2H-WSe2 (space group P63/mmc), interstitial Mn / hybrid DFT (HSE06) (remark: a lower state may be missing; less sure for a partly filled d or f shell; this method missed its lab check) / transition level above valence band (+2/+1): 1.01 eV / transition level below conduction band (+2/+1): 0.50 eV
α-quartz SiO₂ (space group P3₂21), As replacing Si next to Mg replacing Si (As_Si–Mg_Si), charge -1, atom: Mg with 4 O at 1.86 to 1.99 Å, part of the defect / HSE06 ΔSCF on r2SCAN geometries (remark: such values missed their lab check, which had only other elements; the frozen core may make Mg's shifts 10 to 20% too large) / core-level Mg 2p binding-energy shift (relative to Mg on Si's site at charge -2): 1.29 eV
gas-phase reaction Ru(CH3)Cp(CO)2 → Ru(CH3)Cp(CO) + CO / a collision-limit estimate on r2SCAN-D4//PBE0-D3(BJ) with Lindemann falloff (remark: not checked against measurements) / log10 of an upper bound on the rate constant in s⁻¹ (300 °C, in 100 Pa of N2): -2.6
perovskite-type SrTiO₃ in which hafnium replaces 1 of the titanium atoms in 4 formula units, (110) epitaxial film at a biaxial misfit strain of 0%, P1 phase / r2SCAN+rVV10 (remark: not checked against measurements; for one orientation of the dopants) / share of O in the valence band edge: 0.97 / share of Ti in the conduction band edge: 0.92 / share of O in the conduction band edge: 0.06
Cu(111) (clean surface), reaction MoO2Cl2 → MoO2Cl* + Cl*, lateral cell area 0.88 nm², under 10 Pa of gas / transition-state theory on optB88-vdW//r2SCAN+rVV10 (remark: r2SCAN+rVV10 missed its lab check on sticking probabilities; the product can fall back, so it assumes a further step that takes 1 s) / log10 of the net rate per site in s⁻¹, ignoring competing reactions (150 °C): 1.3 / log10 of the net rate per site in s⁻¹, ignoring competing reactions (250 °C): -1.5 / log10 of the net rate per site in s⁻¹, ignoring competing reactions (350 °C): -3.3 / log10 of the net rate per site in s⁻¹, ignoring competing reactions (450 °C): -4.6
the second transition state in the aqueous cleavage of the Si-Si bond of Si(OSiH3)(SiH3)2-SiH3 (a cluster model of silicon under its native oxide) by HF, 3 further explicit waters, etchant at 1 mol/L, associative path; at this point: Si-Si breaks and 2 H transfers / B3LYP-D4/C-PCM / Si-Si distance (bond to the leaving group): 3.540 Å / magnitude of the imaginary frequency: 507 cm-1
amorphous MoO₃ with 4.1 OH/nm² (model of the native oxide on Mo), reaction O-H* + MoO2Cl2 → O-MoO2Cl* + HCl at a full inhibitor layer of (dimethylamino)trimethylsilane (bound by SiMe3(NMe2) + H* → SiC3H9* + C2H7N; 2.7 per nm²), simulation cell cross-section 1.46 nm² / rev-vdW-DF2//r2SCAN+rVV10 (remark: not checked against measurements; a surface atom is drawn up, over an unknown barrier; from a constrained structure, not a true saddle; one patch of a glass that a learned potential made; the products lie above the transition state) / transition-state energy (relative to the separated reactants): 0.00 eV / shift of the transition-state energy by the inhibitor (inhibited less uninhibited surface, each at its best site): -0.16 eV
underdense amorphous InGaZnO₄ of density 5.24 g/cm³, Ga atom (bonded to 4 O at 1.81 to 1.85 Å) (the lower in coupling of 2 such), pristine, quenched model 8 / LAK on r2SCAN geometries (remark: such values missed their lab check; a learned potential made the glass) / quadrupole coupling C_Q of ⁷¹Ga: -7.6 MHz
W(110) (clean surface), reaction CF3COOH → C2OF3* + O* + H* (in which further bonds part too), simulation cell cross-section 1.13 nm² / optB88-vdW//r2SCAN+rVV10 (remark: r2SCAN+rVV10 missed its lab check on barriers) / activation barrier (from the adsorbed state): 0.66 eV / transition-state energy (relative to the separated reactants): -1.53 eV
interstitial F in the Σ5 (310)[001] symmetric tilt GB of the L1_2 phase Al₃Sc, one impurity atom per 1.06 nm² / RPBE (remark: not checked against measurements) / segregation energy from an interstitial site in bulk Al3Sc (negative if bound) (most stable site): -1.30 eV
copper vacancy in amorphous Cu₅₀Ta₅₀, site average / DFT (r2SCAN) (remark: not checked against measurements; a learned potential made the glass; only 2 sites gave a value; sites were chosen for an easy hop of the host's atom) / barrier for a neighbouring Cu atom to hop in: 0.77 eV
dissociation of adsorbed CHCC into CCC* and H* on Si-terminated NbSi₂(101̄2) / rev-vdW-DF2 (remark: the surface itself rearranges) / C-H distance in the transition state (breaking bond): 1.72 Å / magnitude of the transition state's imaginary frequency (rigid slab): 1021 cm-1 / net Bader charge on the adsorbate in the transition state: -2.89 e / zero-point correction to the forward barrier: -0.17 eV
the reaction CH2NC(CH3)NCH* → CH2NC(CH3)NC* + H* on Ni-terminated δ-Ni2Si(100) (axes b < a < c) / r2SCAN+rVV10//rev-vdW-DF2 (remark: the same calculation in rev-vdW-DF2 missed its lab check) / activation barrier from the adsorbed reactant: 0.60 eV
the aqueous cleavage of the Si-O bond of Si(CH3)(OH)2-OSiH3 (a cluster model of a low-k organosilicate) by OH⁻, 3 further explicit waters, etchant at 1 mol/L, associative path / DLPNO-CCSD(T)/CBS//B3LYP-D4 plus ωB97M-V/SMD solvation (remark: this method missed its lab check; the change with temperature is unreliable) / log10 of the Eyring rate per bond in s⁻¹ (80 °C, 1 mol/L of etchant): 2.7
Y-doped wurtzite Al₀.₆₇Sc₀.₃₃N with Y on 8.33% of cation sites, (0001)-oriented film at -2% biaxial strain, single Al₂₈Sc₁₆Y₄N₄₈ special quasirandom structure / r2SCAN+rVV10 / density: 3.654 g/cm³ / effective polar phonon frequency (perpendicular to c): 593 cm-1 / effective polar phonon frequency (along c): 494 cm-1
V_O defect in amorphous Ga₂O₃, mean over samples / r2SCAN + transition-state theory (remark: a learned potential made the glass; not checked against measurements) / activation energy of the defect's diffusivity (charge +2, 100 to 400 °C): 1.68 eV
4H-SiC (space group P63mc), As on Si's site next to interstitial H, 4H polytype, charge 0, Cs symmetry, local vibrational mode: the 2nd highest of 3 / DFT (r2SCAN) / isotope shift of the harmonic wavenumber (D in place of the defect's H): -386.0 cm-1 / harmonic H/D wavenumber ratio (D in place of the defect's H): 1.359
a-InGaZnO (In:Ga:Zn = 3:1:1), Ga atom (bonded to 5 O; 3.41 Å from the defect) at interstitial H (charge -1; as H on metal; nearest metals Zn at 1.7 Å, In at 1.9 Å, In at 3.0 Å, In at 3.3 Å and Ga at 3.4 Å) / DFT (r2SCAN) (remark: not checked against measurements; a learned potential made the glass; usually not the lowest form at this charge; without the cell's charged background, about 0.2 eV higher per unit of positive charge; with the core hole its sign may differ) / initial-state Ga 1s binding-energy shift (relative to its element's mean in the defect-free film): -0.04 eV / initial-state Ga 1s binding-energy shift (relative to the same atom without the defect): 0.01 eV
P-doped 2H-WS₂ (P63/mmc) with 2.08% of S sites substituted (7.7×10²⁰ cm⁻³), layered bulk, neutral dopants in a periodic supercell, undoped r2SCAN+rVV10 lattice parameters, without SOC / r2SCAN on r2SCAN+rVV10 geometries (remark: the same calculation in HSE06 missed its lab check) / calculated change in the band gap (undoped host with as many holes in jellium): 0.009 eV / optical effective mass (undoped host with as many holes in jellium): 0.794 m_e / unscreened plasma energy (undoped host with as many holes in jellium): 1.15 eV
triclinic RuP₃ (space group P1̄) / RPBE//rev-vdW-DF2 (remark: not checked against measurements) / formation energy (from solid Ru and black phosphorus): -0.53 eV per atom
cubic C (space group Fd3̄m), substitutional Pb atom (Pb_C), each chemical potential set to the energy per atom of the pure element / r2SCAN with HSE06 band edges (remark: not converged with the cell's size; not checked against measurements) / formation energy with Fermi level in mid gap: 17.44 eV / most stable charge with Fermi level in mid gap: 0.00 e
the gas-phase dissociation TiCpF2⁺ → TiCpF⁺ + F / ωB97M-V//ωB97X-D3(BJ) (remark: not checked against measurements) / dissociation energy at 0 K: 4.69 eV
beta-Si₃N₄, Fe replacing Si (Fe_Si), defect charge -1, spin moment 5 μB, concentration 1·10²⁰ cm⁻³, RTA solution at T = 300 K, neglecting scattering by free electrons and holes / PBEsol (partly with r2SCAN force constants) + T-matrix and Boltzmann transport (remark: the same calculation in r2SCAN missed its lab check on dopants that give free carriers; the defect's scattering is probably a little low; leaves out scattering by the defect's spin or reorientation; this method makes the pure crystal's conductivity far too high) / phonon frequency (below which 50% of the heat is carried): 3.1 THz / phonon mean free path (below which 50% of the heat is carried): 310 nm
surface reaction RhH(PF₃)₂* → Rh(PF₃)₂* + H* on the Si-terminated MnP-type RhSi(011) surface (axes b < a < c) / harmonic transition-state theory on RPBE//rev-vdW-DF2 / log10 of the forward rate constant in s⁻¹ (200 °C): 9.6 / log10 of the forward rate constant in s⁻¹ (300 °C): 10.3 / log10 of the forward rate constant in s⁻¹ (400 °C): 10.8 / log10 of the backward rate constant in s⁻¹ (300 °C, per site at unit coverages): 11.6